First-principles data

r2SCAN+rVV10 run on cubic zinc-blende GaN with 25% of the cations substituted by Be and 25% by Hf, fully relaxed, single Ga24Be12Hf12N48 SQS finished: effective coordination number of N = 3.8, mean bond length of N = 1.932 Å
PBEsol ΔSCF on HSE06 geometries run on model 2 of the amorphous SiO2/amorphous InGaZnO4 heterostructure, In atom (bonded to 6 O at 2.11 to 2.48 Å; 3.6 Å from the defect's centre; 0.3 Å into the amorphous InGaZnO4 from the interface) at an O vacancy with added H (charge +3; 0.6 Å into the amorphous InGaZnO4 from the interface) in a stack (remark: atoms' shifts narrowly missed their lab check; one small model of the interface; includes a wider rearrangement of the stack; atoms move off their sites; the passivant doesn't stay bonded at the defect; a final state kept from drawing electrons into an empty level) finished: core-level In 3d binding-energy shift (relative to the same atom without the defect) = 1.09 eV, initial-state part of the In 3d shift (relative to the same atom without the defect) = 1.23 eV, final-state (screening) part of the In 3d shift (relative to the same atom without the defect) = -0.14 eV
r²SCAN run on amorphous 2:1:2 indium-gallium-zinc oxide, O atom (bonded to 3 In and 1 Zn; 3.12 Å from the defect) at two interstitial H from a split H2 (charge 0; as one H on metal and a hydroxyl; the metals nearest to either H are In at 1.9 Å, Zn at 2.4 Å, Zn at 2.4 Å, Zn at 2.5 Å and Zn at 2.5 Å) (remark: not checked against measurements; a learned potential made the glass; with the core hole its sign may differ) finished: initial-state O 1s binding-energy shift (relative to its element's mean in the defect-free film) = 0.17 eV, initial-state O 1s binding-energy shift (relative to the same atom without the defect) = 0.05 eV
rev-vdW-DF2 run on H2 adsorbate on Rh(111) with a preadsorbed Me-amd density of 2.5 nm⁻², 1.57 nm² cell, Me-amd: N,N'-dimethylacetamidinate (remark: it may split as it lands) finished: net Bader charge on the adsorbate = -0.01 e, work function change on adsorption = -0.03 eV, highest harmonic wavenumber of the adsorbate = 2208 cm-1
TASK on r2SCAN geometries run on β-Ga2O3 (C2/m) with V on 1.67% of the Ga sites (6.3×10²⁰ cm⁻³), periodic array of neutral dopants, site beside 6 O, at the undoped r2SCAN lattice, no spin-orbit coupling (remark: not checked against measurements) finished: mean energy of the third-lowest minority-spin V d level in the conduction band (above the valence band edge) = 7.20 eV, bottom of the third-lowest minority-spin V d level in the conduction band (above the valence band edge) = 6.91 eV, top of the third-lowest minority-spin V d level in the conduction band (above the valence band edge) = 7.54 eV, filling of the third-lowest minority-spin V d level in the conduction band = 0.0 %, share on V of the third-lowest minority-spin V d level in the conduction band = 36 %
RPBE//rev-vdW-DF2 run on elementary step *PF → *F + *P on Pt(111) (remark: not checked against measurements) finished: reaction energy (each species adsorbed separately) = 1.18 eV
DD-PBE0 on HSE06 geometries run on ZB GaAs, W in an interstitial position (W(i)), charge +3, spin 3/2, about Td symmetry, nucleus: W with 4 Ga at 2.69 to 2.70 Å and 6 As at 2.80 to 2.81 Å, part of the defect and with the most spin (remark: transition-metal guests' couplings missed their lab check; the orbital term is left out, and may be large; the isotropic part lacks core polarization) finished: axial ¹⁸³W hyperfine coupling b (A∥ = a + 2b) = 0.00 MHz
r²SCAN run on WSi2 (space group I4/mmm, no. 139), vacancy-mediated Sb diffusion, on the Si sublattice, in a pair with one Si vacancy (remark: not checked against measurements; may not be converged with the cell's size) finished: solute-vacancy binding energy (positive if they attract) = 1.11 eV
RPBE//rev-vdW-DF2 run on the reaction Mo(CH2CHCH2)4* → Mo(CH2CHCH2)3(CH2CHCH)* + H* on Mo(110) precovered with 11.4 H per nm², 1.75 nm² cell (remark: it binds differently on the clean surface) finished: energy of the transition state less that on the clean surface, both relative to the gas = 0.47 eV
optB88-vdW on rev-vdW-DF2 geometries run on Si(111), with one OH on each top Si atom, ordered monolayer of the aminosilane C16H37NSi (O-H* + R-SiMe2(NMe2) → O-SiMe2R* + HNMe2, R = dodecyl), surface density 2.23 molecules per nm², 2 in each cell (remark: not checked against measurements) finished: reaction energy per molecule (from the uncoated surface and the gas, negative if favourable) = -2.04 eV
HSE06 run on beta-Si3N4 (space group P63/m), H on N's site, 2c (on the threefold axis) N site, charge -2, H relaxed off the site, like an interstitial beside a vacancy (remark: rough, as an atom is too loosely held to be harmonic) finished: on-site force constant of H (softest direction) = 2.5 eV/Å², on-site force constant of H (intermediate direction) = 6.0 eV/Å², on-site force constant of H (stiffest direction) = 12.6 eV/Å²
r2SCAN+rVV10//rev-vdW-DF2 run on the reaction (CH3)3CNH2* → CH3C(CH2)(CH3)NH2* + H* on Ru(0001) precovered with 11.8 F per nm², 1.02 nm² cell (remark: the same calculation in rev-vdW-DF2 missed its lab check on clean surfaces' barriers; the barrier may be too high, as the path starts above the reactants' lowest state) finished: activation barrier from the adsorbed reactant = 1.23 eV, energy of the transition state less that on the clean surface, both relative to the gas = 0.29 eV
transition-state theory on PBEsol with r2SCAN+rVV10's prefactor run on Pd/wurtzite ZnO(10-10) (single adatom, bare surface) (remark: the same calculation in r2SCAN+rVV10 missed its lab check on barriers) finished: rate per path of hopping in the easiest direction (25 °C) = 9.6e+06 s⁻¹, rate per path of hopping in the easiest direction (100 °C) = 1.1e+08 s⁻¹, rate per path of hopping in the easiest direction (250 °C) = 1.7e+09 s⁻¹, rate per path of hopping in the easiest direction (400 °C) = 7.9e+09 s⁻¹
BEEF-vdW on rescaled rev-vdW-DF2 geometries run on interstitial nitrogen just below the copper (111) surface, 9.9 N/nm² adlayer (5 per cell), weakest-bound atom placed in its most stable position 2.15 to 4.3 Å beneath the surface, all others adsorbed (remark: the same calculation in rev-vdW-DF2 missed its lab check on pure metals; the layer reconstructs the surface, and other reconstructions may be lower; metastable, as a structure with two adatoms bonded lies lower; reference state: metastable, as a structure with two adatoms bonded lies lower) finished: energy relative to N on the surface = -0.90 eV
r2SCAN on r2SCAN+rVV10 geometries run on (101) surface of α-cristobalite SiO2 bearing 2.4 trimethylsiloxy and 2.4 OH groups per square nanometer, intact adsorbed SiCl2, at a coverage of 0.61/nm² (remark: one of several forms of this termination; at best metastable, as a reacted form is lower) finished: shift of the vacuum level by the adsorbate (relative to the adsorbate-free surface) = 0.45 eV
r2SCAN+rVV10 on rev-vdW-DF2 geometries run on bare (110)-oriented RuAl surface, ordered monolayer of the alkyne C6H10 (R-C≡CH → RCC* + ½ H2, R = butyl), surface density 3.99 molecules per nm², 1 in each cell (remark: not checked against measurements; r2SCAN+rVV10's magnetism here may be an artefact) finished: reaction energy per molecule (from the uncoated surface and the gas, negative if favourable) = -2.74 eV, work function of the uncoated surface = 4.81 eV